DFT results

* CoPt2Cu, (110) film, about 8 Å thick, with Al for the outermost Co: DFT-LDA density of states within about 0.2 eV of the Fermi level 0.829 states/eV per atom, spin polarisation near the Fermi level -38.99 %, largest spin moment on one atom 1.834 μB
* O₇Si₂SnZn (space group #15), neutral Zn antisite on the Sn site, 44-atom cell, from the pure elements: AM05 (remark: doubtful: it includes the strain energy of another functional's geometry) formation energy 4.33 eV
* Co₃Ru₃TiW (space group #99), neutral Ti vacancy defect, 32-atom cell: r²SCAN mean outward shift of the defect site's first shell of neighbours -0.081 Å, largest shift of a host atom 0.214 Å
* Ge₂HfTaV₂ (space group #99), Ti substitutional on Hf, 1 in 4: r²SCAN density of states within about 0.4 eV of the Fermi level 0.441 states/eV per atom
* AlGa₃Zr₃, (100) film, about 10 Å thick (on the ordered crystal's own axes), with In for the outermost Al: vdW-DF2 work function 4.15 eV
* TiSiO4 (space group Pmmm): r²SCAN calculated band gap 1.65 eV
* Cd₃Ga₂HfO₈ (space group #1), Ag substitutional on Cd (site 3 of 3), 1 in 6: HSE calculated gap between filled and empty levels 1.382 eV, net spin moment of the cell 1 μB, largest spin moment on one atom 0.425 μB
* AgAl₅Cu₂NiRu (space group #8): revTPSS (remark: doubtful: it includes the strain energy of another functional's geometry) energy of mixing from NiAg2Cu2Al5 and NiRu2Cu2Al5 in the Cm structure -11.63 meV/atom